DFT results

Formula & Case & Method & Remark & +1/-1 trap level above the valence band edge of amorphous Si3N4 [eV] \\
\hline
V_N near the interface of SiO2 and Si3N4, with SiO2 on top & 0.3 Å into the amorphous Si3N4 from interface 2, at a site bonded to 3 Si & TASK & one site in one model; the same calculation in HSE06 missed its lab check & 2.27 \\